Relaxed structures from a DFT study of these cases:
- HfCl4 adsorbed on a full inhibitor layer of 3-hexyne (bound by hexyne + H* → C6H11*; 2.8 per nm²) on wurtzite CoO(0001) with 5.7 bridging OH per nm² (a model of cobalt's native oxide)
- the reaction HfCl4 → HfCl3* + Cl* at a full inhibitor layer of 3-hexyne (bound by hexyne + H* → C6H11*; 2.8 per nm²) on wurtzite CoO(0001) with 5.7 bridging OH per nm² (a model of cobalt's native oxide)
- the reaction O-H* + HfCl4 → O-HfCl3* + HCl at a full inhibitor layer of 3-hexyne (bound by hexyne + H* → C6H11*; 2.8 per nm²) on wurtzite CoO(0001) with 5.7 bridging OH per nm² (a model of cobalt's native oxide)
- the reaction O-[C6H11]* + HfCl4 → O-HfCl3* + [C6H11]Cl at a full inhibitor layer of 3-hexyne (bound by hexyne + H* → C6H11*; 2.8 per nm²) on wurtzite CoO(0001) with 5.7 bridging OH per nm² (a model of cobalt's native oxide)
- HfCl4 adsorbed on a full inhibitor layer of 3-hexyne (bound by hexyne + H* → C6H11*; 2.8 per nm²), less one molecule per cell, on wurtzite CoO(0001) with 5.7 bridging OH per nm² (a model of cobalt's native oxide)
- the reaction HfCl4 → HfCl3* + Cl* at a full inhibitor layer of 3-hexyne (bound by hexyne + H* → C6H11*; 2.8 per nm²), less one molecule per cell, on wurtzite CoO(0001) with 5.7 bridging OH per nm² (a model of cobalt's native oxide)
- the reaction O-H* + HfCl4 → O-HfCl3* + HCl at a full inhibitor layer of 3-hexyne (bound by hexyne + H* → C6H11*; 2.8 per nm²), less one molecule per cell, on wurtzite CoO(0001) with 5.7 bridging OH per nm² (a model of cobalt's native oxide)
- the reaction O-[C6H11]* + HfCl4 → O-HfCl3* + [C6H11]Cl* at a full inhibitor layer of 3-hexyne (bound by hexyne + H* → C6H11*; 2.8 per nm²), less one molecule per cell, on wurtzite CoO(0001) with 5.7 bridging OH per nm² (a model of cobalt's native oxide)

They can include metastable forms and reference structures, such as a clean host or a free molecule. Learned potentials proposed many of the starting structures, and made any amorphous part.

A slab (C18Cl4Co48H46HfO56), relaxed in r2SCAN+rVV10 with the first 40 atoms held:
173
Lattice="12.7368 0 0 -6.3684 11.0304 0 0 0 27.5" pbc="T T F"
H 1.754 0.906 6
H 8.122 0.905 6.001
H 0.161 3.662 6
H 6.529 3.664 6.001
H -1.429 6.42 6.001
H 4.937 6.42 6
H -3.023 9.176 6.001
H 3.343 9.177 6.001
O 1.616 0.841 6.953
O 7.983 0.842 6.953
O 4.662 0.851 7.036
O 11.029 0.853 7.035
O 0.023 3.599 6.952
O 3.07 3.609 7.035
O 6.391 3.6 6.953
O 9.437 3.61 7.036
O -1.568 6.356 6.953
O 1.477 6.366 7.035
O 4.799 6.357 6.953
O 7.845 6.368 7.035
O -3.161 9.113 6.953
O -0.115 9.124 7.035
O 3.206 9.114 6.953
O 6.253 9.125 7.036
Co -0.131 1.685 7.573
Co 6.237 1.686 7.574
Co -1.722 4.443 7.574
Co 4.645 4.444 7.574
Co -3.314 7.199 7.574
Co 3.053 7.201 7.574
Co -4.906 9.958 7.574
Co 1.461 9.959 7.574
Co 3.227 1.888 7.74
Co 9.595 1.89 7.74
Co 1.635 4.645 7.739
Co 8.002 4.647 7.74
Co 0.044 7.403 7.741
Co 6.411 7.405 7.739
Co -1.549 10.16 7.74
Co 4.818 10.162 7.739
O 6.323 1.835 9.522
O -0.08 1.871 9.528
O 4.691 4.531 9.523
O -1.625 4.626 9.53
O -3.218 7.322 9.532
O 3.205 7.343 9.517
O -4.832 10.125 9.513
O 1.567 10.062 9.516
O 3.199 1.8 9.695
O 9.519 1.878 9.674
O 1.591 4.567 9.701
O 7.908 4.642 9.684
O 0.022 7.362 9.705
O 6.357 7.361 9.698
O -1.576 10.127 9.684
O 4.764 10.133 9.696
Co 1.513 0.941 10.143
Co 7.906 0.88 10.13
Co -3.225 9.187 10.1
Co -0.067 3.691 10.236
Co 6.296 3.668 10.199
Co -1.621 6.445 10.232
Co 4.752 6.359 10.197
Co 3.147 9.166 10.215
Co 11.103 0.96 10.334
Co 9.519 3.741 10.292
Co 1.644 6.436 10.296
Co 6.358 9.21 10.343
Co 4.802 0.924 10.391
Co 3.17 3.631 10.39
Co 7.949 6.47 10.4
Co 0.007 9.22 10.377
O 7.973 0.748 12.034
O -3.225 9.155 12.017
O 1.465 0.96 12.079
O 6.346 3.6 12.122
O 4.831 6.109 12.098
O -0.064 3.695 12.195
O 9.495 3.788 12.242
O -1.519 6.469 12.192
O 3.17 9.079 12.151
O 11.018 0.977 12.304
O 1.745 6.424 12.262
O 6.362 9.213 12.314
O -0.044 9.273 12.342
O 4.837 0.92 12.375
O 3.095 3.516 12.373
O 7.947 6.501 12.383
Co -4.738 10.154 12.664
Co 6.515 1.8 12.833
Co 9.393 1.912 12.807
Co -1.616 4.648 12.848
Co 3.4 7.257 12.844
Co -3.126 7.404 12.787
Co 0.137 7.382 12.765
Co 3.085 1.656 12.943
Co -0.074 1.858 12.852
Co 1.549 4.582 12.882
Co 6.225 7.315 12.912
Co 1.672 10.08 12.914
Co 4.679 10.113 12.85
Co 4.764 4.38 12.966
Co 7.829 4.585 12.95
Co -1.717 10.09 12.99
O 7.975 2.228 14.116
O -3.435 10.88 14.132
O 4.757 7.563 14.192
O -2.138 8.425 14.379
H 5.724 2.84 14.567
O 7.13 5.031 14.742
O 0.108 7.424 14.717
H -1.242 8.008 14.676
H 7.987 7.978 14.677
H 4.669 8.392 14.696
H 7.982 2.901 14.808
O 1.15 4.687 14.821
O 4.42 10.21 14.787
H -5.815 10.259 14.81
C 5.156 3.701 14.948
H 2.17 8.943 14.883
H 0.965 3.737 15.037
C 2.063 10.031 15.003
Cl 0.394 1.882 15.058
Cl -1.925 4.764 15.123
H -2.553 8.832 15.171
H 3.424 2.491 15.293
C 6.019 4.753 15.338
H -0.047 9.945 15.29
C 3.296 10.668 15.251
C -3.782 10.559 15.421
H 10.318 1.637 15.521
H 7.016 0.495 15.602
C 7.668 8.407 15.637
C -5.133 9.929 15.597
C 0.812 10.452 15.746
C 3.998 3.267 15.826
H 6.69 7.993 15.858
H 3.294 4.089 15.971
Hf 0.199 6.063 15.981
C 9.809 0.864 16.107
H 5.554 6.636 16.146
H 4.409 0.072 16.308
H 8.837 1.253 16.405
H -4.367 8.042 16.39
C 5.696 5.624 16.518
H -5.582 10.294 16.522
C -2.949 10.686 16.469
H 11.67 0.255 17.02
H 4.748 5.338 16.966
H 5.2 1.936 17.056
H 7.784 5.834 17.086
C 4.425 2.698 17.179
Cl 2.175 6.49 17.243
C 0.839 10.119 17.235
C 10.675 0.56 17.334
H 0.923 9.044 17.398
C 6.83 5.574 17.544
H 3.58 2.241 17.695
Cl -1.355 6.757 17.687
H -0.066 10.465 17.729
H 1.689 10.594 17.727
H 4.832 3.473 17.828
H 10.769 1.455 17.95
H -3.983 9.501 17.934
C -3.414 10.434 17.884
H 3.875 10.794 17.944
H 6.929 4.574 17.974
H 2.238 0.193 18.155
H 6.632 6.271 18.36
H -1.657 9.529 18.776
H 4.647 0.262 18.945
C -2.32 10.379 18.939
H -2.762 10.27 19.931

A slab (C18Cl3Co48H45HfO56), relaxed in r2SCAN+rVV10 with the first 40 atoms held:
171
Lattice="12.7368 0 0 -6.3684 11.0304 0 0 0 27.5" pbc="T T F"
H 1.754 0.906 6
H 8.122 0.905 6.001
H 0.161 3.662 6
H 6.529 3.664 6.001
H -1.429 6.42 6.001
H 4.937 6.42 6
H -3.023 9.176 6.001
H 3.343 9.177 6.001
O 1.616 0.841 6.953
O 7.983 0.842 6.953
O 4.662 0.851 7.036
O 11.029 0.853 7.035
O 0.023 3.599 6.952
O 3.07 3.609 7.035
O 6.391 3.6 6.953
O 9.437 3.61 7.036
O -1.568 6.356 6.953
O 1.477 6.366 7.035
O 4.799 6.357 6.953
O 7.845 6.368 7.035
O -3.161 9.113 6.953
O -0.115 9.124 7.035
O 3.206 9.114 6.953
O 6.253 9.125 7.036
Co -0.131 1.685 7.573
Co 6.237 1.686 7.574
Co -1.722 4.443 7.574
Co 4.645 4.444 7.574
Co -3.314 7.199 7.574
Co 3.053 7.201 7.574
Co -4.906 9.958 7.574
Co 1.461 9.959 7.574
Co 3.227 1.888 7.74
Co 9.595 1.89 7.74
Co 1.635 4.645 7.739
Co 8.002 4.647 7.74
Co 0.044 7.403 7.741
Co 6.411 7.405 7.739
Co -1.549 10.16 7.74
Co 4.818 10.162 7.739
O 6.347 1.818 9.518
O -0.062 1.854 9.525
O -1.647 4.63 9.517
O 4.751 4.563 9.502
O -3.226 7.324 9.538
O 3.139 7.353 9.527
O 1.534 10.041 9.524
O -4.778 10.107 9.526
O 3.187 1.813 9.682
O 9.532 1.843 9.681
O 1.62 4.6 9.692
O 7.904 4.637 9.677
O 0.022 7.346 9.722
O 6.345 7.406 9.68
O -1.59 10.098 9.708
O 4.765 10.16 9.708
Co -0.051 3.705 10.135
Co 4.73 6.406 10.122
Co 1.531 0.925 10.166
Co 7.917 0.854 10.154
Co 6.313 3.644 10.199
Co -1.634 6.447 10.236
Co -3.219 9.152 10.218
Co 3.139 9.184 10.207
Co 4.793 0.929 10.349
Co 3.215 3.66 10.335
Co 9.511 3.712 10.26
Co 6.376 9.251 10.337
Co 11.126 0.978 10.393
Co 1.62 6.434 10.394
Co 7.922 6.478 10.355
Co -0.006 9.188 10.422
O 4.804 6.235 12.021
O 7.976 0.677 12.055
O 1.474 0.908 12.092
O 6.342 3.548 12.13
O -0.072 3.763 12.068
O 3.205 9.116 12.142
O 9.428 3.725 12.205
O -1.573 6.422 12.188
O -3.172 9.021 12.171
O 4.807 0.986 12.312
O 3.25 3.61 12.277
O 7.827 6.486 12.322
O 6.403 9.284 12.312
O 11.074 1.06 12.385
O 1.699 6.371 12.391
O -0.062 9.203 12.418
Co -4.677 10.151 12.749
Co 6.504 1.743 12.842
Co 0.004 1.963 12.831
Co 1.589 4.469 12.848
Co -1.665 4.584 12.754
Co 3.366 7.293 12.849
Co 6.197 7.402 12.842
Co 4.711 10.169 12.84
Co 9.343 1.874 12.885
Co 4.854 4.533 12.882
Co 7.8 4.593 12.851
Co -3.182 7.244 12.912
Co 0.043 7.305 12.942
Co -1.703 10.151 12.853
Co 3.067 1.771 13.014
Co 1.675 10.016 12.968
O 1.44 2.766 14.061
O -3.271 10.89 14.055
O 7.88 2.037 14.201
O 4.787 7.626 14.176
O -3.123 6.448 14.735
H 4.762 8.452 14.685
H 7.83 2.83 14.756
H 5.253 3.356 14.814
O 7.468 4.757 14.814
O -0.179 6.917 14.783
H 2.465 8.686 14.767
O 4.466 10.327 14.776
Cl -1.68 3.766 14.942
H 8.801 5.923 14.916
H 1.279 2.853 15.007
C 5.113 4.433 14.999
H 2.977 4.48 14.991
H -5.181 9.119 15.021
C 2.176 9.719 15.02
C 6.309 5.094 15.318
C 3.305 10.519 15.317
C 3.042 0.126 15.406
H 0.967 0.56 15.379
H 0.113 9.286 15.412
H 5.079 0.487 15.49
C 3.794 4.83 15.637
H 3.716 5.919 15.633
H 9.792 1.55 15.738
H 6.923 7.049 15.847
Hf -1.43 6.184 15.917
C 0.948 9.795 15.902
C -5.168 9.554 16.03
H 0.651 10.841 16.001
C -4.697 11.008 15.989
C 4.156 0.46 16.071
C 9.638 0.626 16.301
C 6.397 6.212 16.314
H 6.55 9.492 16.416
H 5.411 6.565 16.606
H -4.504 8.943 16.642
H 8.662 0.706 16.776
H 11.726 0.523 16.866
H 1.651 0.399 16.996
H 3.515 3.189 17.02
C 3.542 4.28 17.038
H 1.384 8.096 17.168
C 10.749 0.507 17.346
H 5.658 2.361 17.346
H 8.187 5.405 17.262
C 1.167 9.162 17.274
H 2.588 4.638 17.427
Cl -2.166 7.901 17.401
C 7.19 5.748 17.543
C 4.283 0.683 17.55
Cl -0.195 4.988 17.608
H 4.332 4.582 17.729
H 6.439 0.831 17.75
H 2.011 9.626 17.791
H 3.408 1.216 17.935
C 5.553 1.442 17.929
H 0.282 9.253 17.905
H 4.295 10.612 17.92
H 10.698 1.346 18.039
H 6.686 4.925 18.053
H -2.08 10.743 18.063
H 7.308 6.572 18.247
H 5.548 1.712 18.986

A slab (C18Co48H46O56), relaxed in r2SCAN+rVV10 with the first 40 atoms held:
168
Lattice="12.7368 0 0 -6.3684 11.0304 0 0 0 27.5" pbc="T T F"
H 1.754 0.906 6
H 8.122 0.905 6.001
H 0.161 3.662 6
H 6.529 3.664 6.001
H -1.429 6.42 6.001
H 4.937 6.42 6
H -3.023 9.176 6.001
H 3.343 9.177 6.001
O 1.616 0.841 6.953
O 7.983 0.842 6.953
O 4.662 0.851 7.036
O 11.029 0.853 7.035
O 0.023 3.599 6.952
O 3.07 3.609 7.035
O 6.391 3.6 6.953
O 9.437 3.61 7.036
O -1.568 6.356 6.953
O 1.477 6.366 7.035
O 4.799 6.357 6.953
O 7.845 6.368 7.035
O -3.161 9.113 6.953
O -0.115 9.124 7.035
O 3.206 9.114 6.953
O 6.253 9.125 7.036
Co -0.131 1.685 7.573
Co 6.237 1.686 7.574
Co -1.722 4.443 7.574
Co 4.645 4.444 7.574
Co -3.314 7.199 7.574
Co 3.053 7.201 7.574
Co -4.906 9.958 7.574
Co 1.461 9.959 7.574
Co 3.227 1.888 7.74
Co 9.595 1.89 7.74
Co 1.635 4.645 7.739
Co 8.002 4.647 7.74
Co 0.044 7.403 7.741
Co 6.411 7.405 7.739
Co -1.549 10.16 7.74
Co 4.818 10.162 7.739
O 6.361 1.759 9.549
O -0.024 1.879 9.495
O -1.619 4.614 9.501
O 4.69 4.576 9.498
O -3.242 7.319 9.535
O 3.141 7.364 9.526
O -4.826 10.128 9.512
O 1.535 10.129 9.566
O 3.229 1.827 9.703
O 9.513 1.828 9.695
O 1.592 4.638 9.682
O 7.922 4.643 9.677
O -0.005 7.372 9.708
O 6.366 7.359 9.702
O -1.58 10.124 9.699
O 4.764 10.085 9.682
Co 6.292 3.638 10.027
Co 4.716 6.408 10.141
Co -3.23 9.184 10.117
Co 1.548 0.948 10.159
Co 11.17 0.934 10.241
Co -0.042 3.705 10.189
Co 9.551 3.715 10.247
Co -1.634 6.424 10.218
Co 3.113 9.187 10.208
Co 7.927 0.89 10.346
Co 6.377 9.213 10.34
Co 4.796 0.913 10.442
Co 3.147 3.681 10.354
Co 1.594 6.468 10.396
Co 7.947 6.465 10.408
Co -0.01 9.204 10.415
O 6.271 3.597 11.943
O -3.256 9.116 12.033
O 1.467 0.913 12.071
O -0.04 3.659 12.082
O 4.777 6.205 12.055
O -1.642 6.32 12.141
O 11.201 0.857 12.182
O 9.506 3.782 12.183
O 3.13 9.131 12.155
O 3.102 3.656 12.301
O 6.378 9.188 12.326
O 4.79 0.913 12.438
O 8.051 0.941 12.368
O 7.88 6.425 12.444
O 1.627 6.476 12.353
O -0.022 9.205 12.391
Co 7.825 4.489 12.683
Co -4.739 10.155 12.706
Co 9.715 1.932 12.789
Co 4.775 4.446 12.797
Co -3.154 7.341 12.765
Co 3.314 7.289 12.819
Co 4.707 10.079 12.836
Co 6.414 1.891 12.857
Co 6.186 7.324 12.879
Co 1.619 10.089 12.936
Co 3.011 1.778 12.985
Co -0.025 1.899 12.954
Co -1.523 4.573 13.011
Co 1.451 4.56 13.011
Co -1.745 10.028 13.039
Co -0.111 7.293 13.056
O 11.052 2.794 14.081
O -1.849 8.166 14.093
O -3.433 10.817 14.132
O 1.503 2.615 14.159
O -0.02 5.501 14.186
O 4.734 7.576 14.207
O 7.106 3.201 14.336
H 4.596 2.781 14.683
H 4.693 8.397 14.72
H 2.465 8.545 14.689
O 4.197 10.424 14.73
C 4.876 3.827 14.873
C 6.252 4.041 14.893
H 7.457 5.819 14.873
H 11.077 2.674 15.033
H -2.003 8.202 15.041
H 7.693 8.641 14.985
C 2.027 9.499 15.001
H 1.488 2.582 15.119
H -0.101 5.417 15.139
H 9.062 1.575 15.167
H 2.903 4.573 15.159
H -0.112 9.255 15.215
C 2.979 10.506 15.181
H 0.68 0.049 15.275
C -3.582 10.908 15.474
C 6.896 5.212 15.597
C 3.871 4.616 15.677
H 4.146 5.673 15.693
H 4.787 0.35 15.772
C 0.783 9.317 15.843
C 9.035 0.763 15.906
H 6.138 5.866 16.027
H 1.073 7.18 16.029
C 7.49 9.086 15.966
C -4.972 10.592 15.951
H 8.66 4.113 16.207
H 6.446 8.879 16.211
C 3.829 0.189 16.268
H 8.019 0.766 16.304
H 0.626 10.175 16.5
H 11.067 1.021 16.604
C 7.872 4.713 16.666
C 0.88 8.039 16.678
H -4.61 8.58 16.696
H -5.145 11.002 16.949
C 10.053 1.05 17.007
H 3.375 3.025 17.066
C 3.682 4.074 17.094
H 8.331 5.555 17.185
H -0.043 7.847 17.231
H 7.362 4.091 17.405
H 1.704 8.099 17.394
H 9.874 2.028 17.456
H 2.923 4.642 17.638
H 4.616 4.128 17.659
C 3.819 0.286 17.763
H 9.996 0.301 17.8
H 2.813 0.51 18.129
H 4.445 1.132 18.071
H -2.655 9.192 18.207
H -1.012 9.829 18.154
C -2.035 10.055 18.462
H -2.041 10.17 19.549

A slab (C18Cl4Co48H46HfO56), relaxed in r2SCAN+rVV10 with the first 40 atoms held:
173
Lattice="12.7368 0 0 -6.3684 11.0304 0 0 0 27.5" pbc="T T F"
H 1.754 0.906 6
H 8.122 0.905 6.001
H 0.161 3.662 6
H 6.529 3.664 6.001
H -1.429 6.42 6.001
H 4.937 6.42 6
H -3.023 9.176 6.001
H 3.343 9.177 6.001
O 1.616 0.841 6.953
O 7.983 0.842 6.953
O 4.662 0.851 7.036
O 11.029 0.853 7.035
O 0.023 3.599 6.952
O 3.07 3.609 7.035
O 6.391 3.6 6.953
O 9.437 3.61 7.036
O -1.568 6.356 6.953
O 1.477 6.366 7.035
O 4.799 6.357 6.953
O 7.845 6.368 7.035
O -3.161 9.113 6.953
O -0.115 9.124 7.035
O 3.206 9.114 6.953
O 6.253 9.125 7.036
Co -0.131 1.685 7.573
Co 6.237 1.686 7.574
Co -1.722 4.443 7.574
Co 4.645 4.444 7.574
Co -3.314 7.199 7.574
Co 3.053 7.201 7.574
Co -4.906 9.958 7.574
Co 1.461 9.959 7.574
Co 3.227 1.888 7.74
Co 9.595 1.89 7.74
Co 1.635 4.645 7.739
Co 8.002 4.647 7.74
Co 0.044 7.403 7.741
Co 6.411 7.405 7.739
Co -1.549 10.16 7.74
Co 4.818 10.162 7.739
O -0.064 1.841 9.518
O 6.334 1.829 9.544
O 4.746 4.535 9.522
O -1.626 4.6 9.507
O 3.138 7.341 9.529
O -3.228 7.364 9.509
O -4.842 10.109 9.511
O 1.552 10.077 9.526
O 3.227 1.819 9.694
O 9.553 1.853 9.694
O 1.596 4.613 9.688
O 7.944 4.638 9.703
O 0.031 7.355 9.693
O 6.332 7.4 9.687
O 4.751 10.128 9.704
O -1.563 10.151 9.696
Co 1.548 0.932 10.118
Co 7.922 0.884 10.149
Co -1.626 6.442 10.138
Co 4.722 6.39 10.123
Co -3.218 9.218 10.115
Co -0.04 3.682 10.18
Co 6.336 3.654 10.219
Co 3.131 9.165 10.211
Co 9.558 3.715 10.324
Co 7.939 6.504 10.328
Co 11.142 0.942 10.378
Co 3.166 3.667 10.352
Co 1.602 6.441 10.42
Co -0.006 9.193 10.384
Co 6.352 9.238 10.377
Co 4.798 0.937 10.45
O 1.544 0.863 12.029
O 4.796 6.177 12.031
O -1.664 6.38 12.05
O -3.222 9.181 12.026
O 8.034 0.79 12.089
O -0.066 3.59 12.091
O 6.451 3.612 12.192
O 3.132 9.074 12.161
O 3.088 3.624 12.301
O 9.54 3.731 12.286
O 7.879 6.619 12.304
O -0.043 9.169 12.336
O 11.122 0.9 12.368
O 4.849 0.951 12.443
O 1.613 6.422 12.381
O 6.325 9.256 12.366
Co 4.776 4.413 12.718
Co -4.738 10.128 12.744
Co 0.056 1.814 12.836
Co 6.553 1.786 12.811
Co -1.544 4.632 12.84
Co 7.937 4.741 12.809
Co 3.307 7.23 12.825
Co -3.138 7.411 12.754
Co 1.6 10.053 12.848
Co 9.502 1.851 12.88
Co 6.184 7.363 12.872
Co 4.618 10.065 12.945
Co 3.052 1.757 13.03
Co -0.132 7.282 13.04
Co -1.715 10.047 13.042
Co 1.424 4.51 13.061
O 1.469 2.577 14.128
O -0.143 5.478 14.127
O -1.789 8.165 14.086
O -3.406 10.905 14.101
O 4.727 7.518 14.168
O 8.061 2.095 14.446
H 1.863 8.844 14.574
O 8.084 4.948 14.703
H 4.664 8.298 14.738
H 8.007 1.213 14.845
Cl 11.025 2.739 14.946
O 4.152 10.118 14.892
Cl 5.02 4.045 15.049
H -0.397 5.35 15.049
H -1.898 8.049 15.035
C 1.783 9.856 15.009
H -0.335 10.163 14.97
H 1.383 2.402 15.072
H 6.734 10.356 15.141
H 2.355 4.425 15.419
H -3.994 8.796 15.359
C 3.03 10.312 15.493
C -3.341 10.805 15.465
H 4.24 1.452 15.611
C 0.47 10.14 15.718
Hf 8.822 3.664 15.773
C 2.835 5.204 16.009
C 4.159 5.256 16.044
H 1.324 6.654 15.997
C -4.135 9.66 16.021
H 6.841 0.121 16.142
C -5.625 9.986 16.099
C 3.734 0.668 16.174
H 6.048 6.165 16.377
H -0.049 8.143 16.393
H 6.528 9.098 16.353
H 10.233 0.818 16.703
C 1.934 6.134 16.745
C 5.059 6.145 16.839
H 4.662 7.161 16.769
C 0.046 9.152 16.801
H -5.822 10.759 16.846
C 3.155 11.024 16.816
H -3.763 9.368 17.005
H 8.571 0.396 17.16
H 0.437 4.621 17.208
Cl -2.586 5.133 17.165
H -0.921 9.438 17.219
H 2.508 6.902 17.268
Cl 7.339 2.866 17.476
H 0.772 9.11 17.616
H 4.68 9.672 17.57
C 3.876 0.747 17.659
C 1.018 5.394 17.719
H 3.726 2.91 17.756
H 4.941 0.728 17.927
C 3.703 10.049 17.868
H 2.194 2.077 18.021
H 3.031 9.199 18.004
H -2.953 10.913 18.143
C 3.268 2.035 18.221
H 0.307 6.076 18.187
C 5.154 5.725 18.308
H 5.548 4.714 18.403
H 1.601 4.905 18.502
H 4.172 5.758 18.786
H 5.822 6.398 18.847
H 3.807 10.555 18.828
H 3.419 2.11 19.3
